Simulation summary

At the LDA level, CaAuSi3 (I4mm) (on the lattice of CaCuSi3) shows an electronic density of states near the Fermi level (within about 0.2 eV) of 0.241 states/eV per atom.
At the OFR2 level, Al₃CuZr₃Si₂ (P6̄2m, hexagonal) (remark: doubtful: the average over energy may be far from the value at the Fermi level itself, and can even change the other way) shows an electronic density of states near the Fermi level (within about 0.2 eV) of 0.355 states/eV per atom.
According to PBEsol, NiPdIn₂ (P4/mmm, tetragonal) (sheared by +6.75% between the [001] and [100] axes) has an electronic density of states near the Fermi level (within about 0.2 eV) of 0.401 states/eV per atom, a mean Fermi speed of 7.824 10⁵ m/s, an E_strain of 14.64 meV atom⁻¹ and a shear stress of 4.434 GPa.
According to HSE06, Pt2Au3 (R-3m) (+1% biaxial strain in the (0001) plane) has an electronic density of states near the Fermi level (within about 0.2 eV) of 0.352 states/eV per atom, an E_strain of 3.210 meV atom⁻¹ and an avg. in-plane stress (+ = tension) of 2.997 GPa.